{"compound": "PtPdNi2SiGe3", "space_group": "Pm, monoclinic", "system": "-1.6% uniaxial deformation along [001]", "method": "r2SCAN meta-GGA", "longest distance from Ge to its first shell of neighbours [Å]": 2.781, "mean transverse strain [%]": 0.539}
{"compound": "TaGeW2Si2", "space_group": "Amm2", "system": "at 20 GPa", "method": "r2SCAN meta-GGA", "longest distance from Ge to its first shell of neighbours [Å]": 3.277, "change in volume [%]": -7.869}
{"compound": "FeB-type ZrGe", "system": "-0.75% (001) biaxial strain", "method": "r2SCAN meta-GGA", "longest distance from Ge to its first shell of neighbours [Å]": 3.040, "strain normal to the (001) plane [%]": 0.424}
{"compound": "Zr3Ge4", "space_group": "Cmcm, orthorhombic", "system": "+2% (100) biaxial strain", "method": "r2SCAN meta-GGA", "longest distance from Ge to its first shell of neighbours [Å]": 3.018, "strain normal to the (100) plane [%]": -1.608}
{"compound": "CH3GeNO", "space_group": "Pnma, orthorhombic", "method": "HSE06+D3", "longest distance from Ge to its first shell of neighbours [Å]": 1.516}
{"compound": "Si2GeC3", "space_group": "Cm", "system": "-1.6% biaxial strain in the (100) plane", "method": "r2SCAN meta-GGA", "longest distance from Ge to its first shell of neighbours [Å]": 1.977, "strain normal to the (100) plane [%]": 0.311}
{"compound": "SnGe", "space_group": "C2/m", "system": "-1.2% biaxial strain in the (010) plane", "method": "r2SCAN meta-GGA", "longest distance from Ge to its first shell of neighbours [Å]": 2.570}